DFT results

r²SCAN gives a self-trapped electron polaron in As$_{2}$LiNbO$_{7}$ in P1, no. 1 a trapping energy of 0.66 eV, a level below conduction band of 1.54 eV, a distortion energy of 0.88 eV and a hopping barrier of 0.28 eV.

r²SCAN with HSE06 band edges predicts that Sn replacing Sb (Sn$_{Sb}$) in O$_{14}$P$_{5}$Sb in Pnma, no. 62 has a zero phonon line (electron capture at charge 0) of 3.55 eV, a relaxation energy (electron capture at charge 0) of 1.43 eV, a mean phonon energy (electron capture at charge 0) of 76 meV, a classical barrier to nonradiative capture (electron capture at charge 0) of 0.79 eV, an emission peak if radiative (electron capture at charge 0) of 2.12 eV and an emission width at 300 K (electron capture at charge 0) of 0.82 eV.

DD-RSH-CAM gives a H interstitial (H$_{i}$) in cadmium beryllium selenide (CdBeSe$_{2}$) in Pna2$_{1}$, no. 33 a transition level above valence band (+1/-1) of 2.04 eV and a transition level below conduction band (+1/-1) of 1.27 eV.

HSE gives Cl replacing O (Cl$_{O}$) in scheelite-type dysprosium orthoniobate (remark: 4f levels left out) a transition level above valence band (+1/0) of 3.97 eV, a transition level below conduction band (+1/0) of 1.49 eV, a transition level above valence band (0/-1) of 4.29 eV and a transition level below conduction band (0/-1) of 1.17 eV.